* Ac2BiIrO8 [P-1, triclinic]: r2SCAN mean Bi Bader volume 14.2 Å3, mean Ac Bader volume 22.3 Å3, mean Ir Bader volume 11.1 Å3, mean O Bader volume 15.5 Å3
* Sn2Se2S [Cmc21, orthorhombic]: r2SCAN+rVV10 mean Sn Bader volume 20.8 Å3, mean Se Bader volume 28.1 Å3, mean S Bader volume 26.5 Å3
* potassium struvite (KMgPO4·6H2O): r2SCAN+rVV10 mean K Bader volume 22.7 Å3, mean Mg Bader volume 4.7 Å3, mean H Bader volume 1.5 Å3, mean P Bader volume 2.8 Å3, mean O Bader volume 17.7 Å3
* UCr2Al20 [Fd-3m, cubic]: r2SCAN mean U Bader volume 22.5 Å3, mean Cr Bader volume 19.2 Å3, mean Al Bader volume 15.3 Å3
* YCu4In6 [I-42m]: r2SCAN mean Y Bader volume 18.0 Å3, mean Cu Bader volume 14.9 Å3, mean In Bader volume 23.8 Å3
* V5MoRh2 [Amm2, orthorhombic]: r2SCAN mean V Bader volume 10.8 Å3, mean Mo Bader volume 17.3 Å3, mean Rh Bader volume 18.7 Å3
* BaCu2Ag [R-3m, rhombohedral]: r2SCAN mean Ba Bader volume 30.2 Å3, mean Cu Bader volume 19.4 Å3, mean Ag Bader volume 24.9 Å3
* Li2AgAl2 [R-3m, rhombohedral]: r2SCAN mean Li Bader volume 3.5 Å3, mean Ag Bader volume 32.5 Å3, mean Al Bader volume 18.2 Å3
* Sr2PdPt3Si4 [P-4m2, tetragonal]: r2SCAN mean Sr Bader volume 16.7 Å3, mean Pd Bader volume 19.7 Å3, mean Pt Bader volume 25.0 Å3, mean Si Bader volume 13.8 Å3
* ZnSnSbP [Cc, monoclinic]: r2SCAN+rVV10 mean Zn Bader volume 16.5 Å3, mean Sn Bader volume 25.7 Å3, mean Sb Bader volume 35.7 Å3, mean P Bader volume 27.3 Å3
* Sr2IrPd3Ge4 [P-4m2]: r2SCAN mean Sr Bader volume 17.8 Å3, mean Ir Bader volume 23.4 Å3, mean Pd Bader volume 21.0 Å3, mean Ge Bader volume 18.1 Å3
* Y4Rh9Si5 [R-3m, rhombohedral]: r2SCAN mean Y Bader volume 14.8 Å3, mean Rh Bader volume 19.2 Å3, mean Si Bader volume 12.1 Å3
* Mg30NiCrO32 [P4/mmm, tetragonal]: r2SCAN+U mean Mg Bader volume 4.5 Å3, mean Ni Bader volume 8.8 Å3, mean Cr Bader volume 9.2 Å3, mean O Bader volume 13.9 Å3
* Zr2Fe15Al2 [R-3m]: r2SCAN mean Zr Bader volume 14.6 Å3, mean Fe Bader volume 13.6 Å3, mean Al Bader volume 9.8 Å3
* C4H2CuN2O2 [C2/c, monoclinic]: r2SCAN+rVV10 mean Cu Bader volume 11.0 Å3, mean C Bader volume 9.4 Å3, mean O Bader volume 14.7 Å3, mean N Bader volume 11.2 Å3, mean H Bader volume 5.9 Å3
* CoPt5P [P4/mmm, tetragonal]: r2SCAN mean Co Bader volume 10.0 Å3, mean Pt Bader volume 16.7 Å3, mean P Bader volume 10.7 Å3